DFT results

As measured, NiO (α) has a formation enthalpy of -240.6 kJ/mol (298 K). NiO (space group P4/nmm, no. 129) was studied in vdW-DF-C09, where its ΔE_f equals -0.7 eV per atom.

ZrW2TaSi8 (space group C222, no. 21) was studied in r²SCAN+rVV10 (remark: doubtful: it includes the strain energy of another functional's geometry), where its ΔE_f equals -0.3 eV per atom.

Pb5Ga3 (space group Pmmm, no. 47) was studied in DFT-PBEsol, where its ΔE_f equals 0.1 eV per atom.

Within DFT-PBE, VSn2Se6 (space group P-3m1, no. 164) (remark: doubtful: it includes the strain energy of another functional's geometry) is found to have a ΔE_f of -0.4 eV per atom.

Experiment gives AgP2 (P21/c) a formation enthalpy of -44.8 kJ/mol, or -0.155 eV/atom (298 K, relative to white phosphorus). Within PBE+D4, AgP2 (space group P2_1/c, no. 14) is found to have a ΔE_f of 0.0 eV per atom.

Within rev-vdW-DF2, Sn2Ta2TiSe10 (space group P3m1, no. 156) is found to have a ΔE_f of -0.6 eV per atom.

Ag2In2SeTe3 (space group C2, no. 5) was studied in DFT-PBEsol, where its ΔE_f equals -0.3 eV per atom.

Au2CuSn (space group P2_1/m, no. 11) was studied in DFT-PBEsol, where its ΔE_f equals -0.1 eV per atom.

Within PET-MAD-S 1.6 (machine-learned potential), ordered GeSe0.75S0.25 (space group Cmc2_1, no. 36) (remark: doubtful: it includes the strain energy of another functional's geometry) is found to have a ΔE_f of -0.2 eV per atom.

Within DFT (r2SCAN), BaPbO2 (space group P4/mmm, no. 123) is found to have a ΔE_f of -1.9 eV per atom.

Within DFT (r2SCAN), InAgAu2Sn2 (space group Immm, no. 71) is found to have a ΔE_f of -0.1 eV per atom.

When Cs2WCl6 (Fm-3m) is measured, the formation enthalpy is -1446 kJ/mol, or -1.665 eV/atom (298 K, combustion calorimetry). vacancy-ordered double perovskite Cs2WCl6 was studied in DFT (LDA) (remark: doubtful: it includes the strain energy of another functional's geometry), where its ΔE_f equals -1.6 eV per atom.

MgFeO2 (space group P4/mmm, no. 123) was studied in DFT-PBEsol, where its ΔE_f equals -1.7 eV per atom.

Within DFT-PBE, KGaSe2 (space group I-42d, no. 122) is found to have a ΔE_f of -0.9 eV per atom.

GeSb4S4 (space group P-3m1, no. 164) was studied in DFT (LDA), where its ΔE_f equals -0.2 eV per atom.

Sr2HfTiO6 (space group Pmm2, no. 25) was studied in DFT-PBE (remark: doubtful: it includes the strain energy of another functional's geometry), where its ΔE_f equals -3.3 eV per atom.

Sc2CaS4 (space group Fd-3m, no. 227) was studied in DFT-PBEsol (remark: doubtful: it includes the strain energy of another functional's geometry), where its ΔE_f equals -2.1 eV per atom.

Within DFT-PBE, Ag6SiMoO8 (space group R3, no. 146) is found to have a ΔE_f of -1.0 eV per atom.

PtCu3Sn4 (space group P2/m, no. 10) was studied in rVV10 (remark: doubtful: it includes the strain energy of another functional's geometry), where its ΔE_f equals -0.1 eV per atom.

Sn3CdHgSe5 (space group Cm) was studied in DFT-PBE, where its ΔE_f equals -0.4 eV per atom.

Within DFT-PBEsol, Cu2InGaO4 (space group P-3m1, no. 164) is found to have a ΔE_f of -1.2 eV per atom.

Within DFT-PBE, Lu3Co11B4 (space group P6/mmm, no. 191) is found to have a ΔE_f of -0.4 eV per atom.

Within WC, Ta3Nb4N7 (space group I4mm, no. 107) (remark: doubtful: it includes the strain energy of another functional's geometry) is found to have a ΔE_f of -1.3 eV per atom.

Within DFT-PBE, ordered PtS0.5Se0.5 (space group P-6m2, no. 187) is found to have a ΔE_f of 0.0 eV per atom.